Simulation summary

When the band of the O-H stretch of hydrogen-bonded OH bonded to Si (one mode per cell) at the reacting site before the step O-Hf(C5H5)2Cl* + H2O → O-Hf(C5H5)2(OH)* + HCl (earlier: HfCp2Cl2 binds at O-H and loses Cl as HCl) on α-cristobalite SiO2(101) surface with 4.9 single silanol groups per nm² (computational cell 1.6 nm² in area) is calculated with rev-vdW-DF2, the mean length of the stretching bonds is 0.985 Å.
When the band of the antisymmetric Ir-O stretch of O bonded to three Ir (2 modes per cell) at the reacting site after the step OH* → O* + H* (earlier: OH is adsorbed alone) on Ir(111) with no preadsorbed species (computational cell 1.0 nm² in area) is calculated with r²SCAN+rVV10 (remark: the product may have lower forms), the mean length of the stretching bonds is 2.042 Å and the Cartesian force constant between the bond's two atoms (along the bond) is 8.1 eV/Å².
We ran r²SCAN+rVV10 on the band of the O-H stretch of OH bonded to Hf (one mode per cell) at the reacting site before the step O-H* + TaCl5 → O-TaCl4* + HCl on (-111) facet of monoclinic HfO2 hydroxylated to 2.3 terminal and 2.3 bridging OH sites per nm² (computational cell 1.3 nm² in area) and found that its mean length of the stretching bonds is 0.961 Å and its Cartesian force constant between the bond's two atoms (along the bond) is 49.7 eV/Å².
When the band of the N-H stretch of weakly hydrogen-bonded NH bonded to two Si (one mode per cell) at the reacting site after the step N-H* + SiHCl3 → N-SiHCl2* + HCl on β-Si3N4(0001) with 6.0 NH2/nm² and 6.0 NH/nm² (computational cell 1.5 nm² in area) is calculated with rev-vdW-DF2 (remark: the product may have lower forms), the mean length of the stretching bonds is 1.026 Å.
We ran rev-vdW-DF2 on the band of the Ga-O stretch of O bonded to Ga and Mo (mixed with the symmetric Mo-O stretch of O bonded to Ga and Mo; the lower in wavenumber of 2 such; one mode per cell) at the reacting site after the step O-H* + O-MoO2Cl* → (O)2MoO2* + HCl (earlier: MoO2Cl2 binds at O-H and loses Cl as HCl) on amorphous InGaZnO4 surface with 6.9 OH groups per nm² (computational cell 1.2 nm² in area) (remark: one small patch, and a learned potential made the glass; the product may have lower forms) and found that its mean length of the stretching bonds is 1.884 Å.
We ran r²SCAN+rVV10 on the band of the antisymmetric C-H stretch of CH3 bonded to two Rh (one mode per cell) at the reacting site after the step AlMe3 → AlMe2* + Me* on Rh(111) with no preadsorbed species (computational cell 1.0 nm² in area) (remark: the product may have lower forms) and found that its mean length of the stretching bonds is 1.096 Å and its Cartesian force constant between the bond's two atoms (along the bond) is 29.5 eV/Å².
When the band of the N-C stretch of CH3 bonded to N (mixed with the N-C stretch of CH2 bonded to C and N; C-C stretch of CH3 bonded to C; the higher in wavenumber of 2 such; one mode per cell) at the reacting site after the step O-H* + Hf(NEtMe)4 → O-Hf(NEtMe)3* + HNEtMe on Si(100)-2×1 saturated with one OH and one H per dimer (OH groups aligned on one side of the row) (computational cell 1.2 nm² in area) is calculated with GGA-PBEsol (remark: the product may have lower forms), the mean length of the stretching bonds is 1.451 Å.